Simulation summary

Crystal & Space group & System & Method & Result \\
\hline
B2 FeRh & - & - & PBEsol+DMFT & largest long-lived d-shell local moment in the paramagnetic state 2.770 μB; largest equal-time local magnetic moment of any d shell 2.946 μB \\
RuInO4 & P2_1/c & +3% (001) biaxial strain, out-of-plane dimension fixed & PBEsol+DMFT & largest long-lived d-shell local moment in the paramagnetic state 2.348 μB; largest equal-time local magnetic moment of any d shell 2.675 μB \\
VMo3S7Se & P3m1 & - & PBEsol+DMFT & largest long-lived d-shell local moment in the paramagnetic state 0.487 μB; largest equal-time local magnetic moment of any d shell 1.815 μB; mass enhancement m*/m 1.456 \\
Zr3CrAl2C2 & P-3m1 & keeping the Zr3NbAl2C2 lattice & PBEsol+DMFT & largest long-lived d-shell local moment in the paramagnetic state 0.619 μB; largest equal-time local magnetic moment of any d shell 2.083 μB; mass enhancement m*/m 1.295 \\
MgZr2Mo & P4/mmm & - & PBEsol+DMFT & largest long-lived d-shell local moment in the paramagnetic state 0.117 μB; largest equal-time local magnetic moment of any d shell 1.724 μB; mass enhancement m*/m 1.040 \\
Ni6Se & R-3m & - & PBEsol+DMFT & largest long-lived d-shell local moment in the paramagnetic state 0.300 μB; largest equal-time local magnetic moment of any d shell 1.026 μB; mass enhancement m*/m 2.014 \\
Co4Ga3Ge & P4/mmm & - & PBEsol+DMFT & largest long-lived d-shell local moment in the paramagnetic state 0.307 μB; largest equal-time local magnetic moment of any d shell 1.375 μB; mass enhancement m*/m 1.580 \\
AlNi2Cu5 & C2/m & - & PBEsol+DMFT & largest long-lived d-shell local moment in the paramagnetic state 0.065 μB; largest equal-time local magnetic moment of any d shell 0.943 μB; mass enhancement m*/m 1.217 \\